crystal & case & method & remark & result \\
\hline
SiH3OH adsorbate on Ru/Si-terminated RuSi(110) in the CsCl structure & - & detailed balance with unit sticking on RPBE//rev-vdW-DF2 & the same calculation in rev-vdW-DF2 missed its lab check on binding energies & log10 of the rate constant for desorption in s⁻¹ at 200 °C 6.2; log10 of the rate constant for desorption in s⁻¹ at 300 °C 8.1; log10 of the rate constant for desorption in s⁻¹ at 400 °C 9.3 \\
Si(110)/SiO2 interface & Si dangling bond (backed by three Si, a centre of the Pb family) near the interface, 0.7 Å into the Si from interface 2, total charge 0, reaction: Si• + HF → Si-F + H & HSE & one path at one site in one model; the released atom ends up bonded, not free; an end point may not be fully relaxed; more than one step, with one saddle converged; not checked against measurements & activation energy for the reverse reaction, E_a,r 1.01 eV \\
bare TiN(100) & reaction MoO2Cl2 → MoO2Cl2* (between the inhibitors) at a full inhibitor layer of benzotriazole (bound by benzotriazole → C6H4N3* + ½ H2; 5.0 per nm²), less one molecule per cell,, 1.78 nm² cell, gas at 10 Pa & transition-state theory on r2SCAN+rVV10 & not checked against measurements; from a constrained structure, not a true saddle; its electronic state is in doubt; the top may be a constrained point on the way into the layer; with estimated vibrations & log10 of the net rate per site in s⁻¹ at 250 °C, ignoring competing reactions -8.0; log10 of the net rate per site in s⁻¹ at 400 °C, ignoring competing reactions -6.6; log10 of the net rate per site in s⁻¹ at 550 °C, ignoring competing reactions -5.7 \\
elementary step AlH(CH3)2Cl* + * → AlH(CH3)Cl* + CH3* on Al-terminated Al3Ta(110) & - & harmonic transition-state theory on rev-vdW-DF2 & this method missed its lab check on barriers & log10(k_f/s⁻¹) at 200 °C 5.4; log10(k_f/s⁻¹) at 300 °C 6.4; log10(k_f/s⁻¹) at 400 °C 7.1; log10 of the reverse reaction rate per site in s⁻¹ at unit coverages and 300 °C 3.3 \\
unsaturated bond on a Ga atom bonded to three N atoms, close to the interface of SiO2 on the polar faces of GaN & 0.7 Å into the GaN from interface 1, the Ga face, (0001), of GaN against SiO2, total charge 0, reaction: Ga• + H2 → Ga-H + H & r2SCAN+rVV10 + transition-state theory with a kT/h prefactor & one path at one site in one model; the released atom ends up bonded, not free; the reactants have a lower arrangement; not checked against measurements & log10(k_f/s⁻¹) with zero-point energy correction at 125 °C 6.3; log10(k_f/s⁻¹) with zero-point energy correction at 400 °C 9.2 \\
the Mo vacancy on bcc Mo(321) & ideal cut & r²SCAN & not checked against measurements; a lower path may exist & harmonic TST attempt frequency for the hop across [-111] 150 THz; size of the imaginary frequency along the reaction coordinate at the transition state, jump across [-111] 1.3 THz \\
orthorhombic Pca2₁ HfO2 & (011) film, biaxial in-plane strain of +3% & r2SCAN+rVV10 & - & average Bader charge of Hf 2.74 e; average Bader charge of O -1.37 e \\
bare W(110) & reaction HfCpCl3 → C5H4Cl3Hf* + H* (by C-H scission; HfCpCl3 = trichloro(cyclopentadienyl)hafnium) at a full inhibitor layer of bis(dimethylamino)dimethylsilane (bound by SiMe2(NMe2)2 → SiC4H12N* + C2H6N*; 1.3 per nm²), 1.48 nm² cell, gas at 10 Pa & transition-state theory on optB88-vdW//r2SCAN+rVV10 & not checked against measurements; assumes that the H is carried off; the inhibitors move aside, over an unknown barrier; with estimated vibrations & log10 of the net rate per site in s⁻¹ at 150 °C, ignoring competing reactions -12.6; log10 of the net rate per site in s⁻¹ at 250 °C, ignoring competing reactions -10.5; log10 of the net rate per site in s⁻¹ at 350 °C, ignoring competing reactions -9.1 \\